Task: estimate the HSE06 result for a (10-10) slab of Zr8NO2 (film thickness ~12 Å, plane indexed on the ordered lattice, S replacing the outermost O atoms).
Answer: work function Φ 3.18 eV

Task: estimate the r2SCAN result for the (110) cubic RuCoGaGe surface (F-43m) (4.2 Å thick layer).
Answer: work function Φ 4.66 eV

Q: What does PBEsol give for a neutral Cu-on-S antisite (CuS) (next to 3 Cu and 1 Zr) in a sheet of Cu2ZrS3 (36-atom host supercell) (remark: doubtful)?
A: The work function Φ is 4.43 eV.

Q: What does SCAN+rVV10 give for the (0001) rhombohedral Co2AuSn4 surface (R-3m) (9.0 Å thick layer)?
A: The work function Φ is 4.34 eV.

Task: estimate the r2SCAN result for I at the S position (IS) in a sheet of GaSF (1 out of 12) (remark: doubtful).
Answer: work function Φ 3.05 eV

Q: What does HSE06 give for the (100) tetragonal TbRh2Ge2 surface (I4/mmm) (6.1 Å thick layer)?
A: The work function Φ is 4.07 eV.

Q: What does r2SCAN give for P substituting for Se (site 4 of 8) in a sheet of Hf3Zr2S2Se8 (12.5% P) (remark: doubtful)?
A: The work function Φ is 6.16 eV.

Q: What does r2SCAN give for the (010) orthorhombic Hf2WIrO8 surface (Cmm2) (10.2 Å thick layer)?
A: The work function Φ is 4.56 eV.

Q: What does r2SCAN give for the (110) tetragonal Ti3Co5Al2 surface (P4/mmm) (8.2 Å thick layer) (remark: doubtful)?
A: The work function Φ is 4.44 eV.

Task: estimate the WC result for the (0001) surface of ZrTi6Ge4 (R-3m) (7.0 Å film).
Answer: work function Φ 4.40 eV

Q: What does PBEsol+D3(BJ) give for the (10-10) hexagonal CsSnBi surface (P63mc) (15.8 Å thick layer)?
A: The work function Φ is 2.92 eV.

Task: estimate the HSEsol result for the (10-11) rhombohedral Au3In3Sb surface (R-3) (13.2 Å thick layer).
Answer: work function Φ 4.30 eV

Task: estimate the r2SCAN+rVV10 result for the (100) tetragonal SrFeRhAs2 surface (I-4m2) (7.9 Å thick layer).
Answer: work function Φ 3.87 eV

Task: estimate the LDA result for a (10-11) film of Ti3In2 (about 8 Å thick ({411} on the underlying cubic axes)).
Answer: work function Φ 4.34 eV

Task: estimate the PBEsol result for the (10-10) rhombohedral La4AgZn2Al surface (R-3m) (6.1 Å thick layer).
Answer: work function Φ 3.17 eV

Q: What does LDA give for the (110) surface of Sc8AgGa2 (C2/m) (13.3 Å film)?
A: The work function Φ is 3.44 eV.